Simulation summary

When As$_{3}$Mo$_{4}$P [Pm] is calculated with PBEsol, the volume is 15.4 Å³/atom. We ran r²SCAN on the (100) surface of CaRu2GeAs [I4mm] (4.2 Å film) and found that its density of states within about 0.2 eV of the Fermi level is 0.924 states/eV per atom. We ran r²SCAN+SOC on a (110)-oriented surface of Au$_{3}$Pt [Pmmm] (4.6 Å slab) and found that its work function is 5.54 eV. We ran PBEsol on Cl substituting for O in CaCuO2 [P4/mmm] (1 in 16) and found that its density of states within about 0.4 eV of the Fermi level is 0.165 states/eV per atom. When Ge$_{6}$Sc$_{3}$Si$_{6}$Y [Cm] is calculated with PBEsol, the volume is 17.6 Å³/atom. We ran HSE06 on zircon-type CrO$_{4}$Pr and found that its largest spin moment on one atom is 1.868 μB. We ran PET-MAD-S 1.6 (machine-learned potential) on a (11-20)-oriented surface of CGe$_{3}$Si$_{2}$ [P3m1] (9.2 Å slab) and found that its surface energy is 0.61 J/m2. When a thin (100)-oriented layer of Fe$_{3}$Ir (~8 Å thick ({0001} of the parent hexagonal lattice), outermost Fe replaced by Ru) is calculated with r²SCAN (remark: doubtful), the work function is 5.06 eV.